DFT results

Crystal; Space group; Case; Method; Result
Se2 Te1; No. 5; 300 K; r²SCAN+rVV10; "median mean free path of heat carriers 17 nm; thermal-conductivity-weighted median phonon group velocity 1.8 km s⁻¹; median lifetime of the phonons responsible for heat conduction 9.5 ps"
KAl(CO3)2; R-3; at 600 K; DFT (r2SCAN); "median speed of heat-carrying phonons along the highest-κ direction 2.8 km s⁻¹; τ_median of heat carriers along the axis of largest κ 1.7 ps"
Co1 Cu1 Mg1 O4; No. 74; -; r²SCAN+U; "nearest-neighbour Co–O distance 1.91 Å; nearest-neighbour Mg–O distance 1.94 Å; nearest-neighbour Cu–O distance 1.97 Å"
Al3 N1 O3; No. 62; 300 K; DFT (r2SCAN); "cubic anharmonicity of the forces at classical thermal amplitudes as a percentage of the harmonic term 11; percent of heat-carrying phonon scattering due to four-phonon processes 2; wave-like tunneling share of κL in percent 2"